## galena (lead sulfide)
r2SCAN+rVV10 results
formation energy from the elements: -0.67 eV per atom
lab value: formation enthalpy -100.4 kJ/mol, or -0.5203 eV/atom (298 K)

## HfTaC2 (space group Fd-3m)
r2SCAN results
net spin moment: 0.00 μB/atom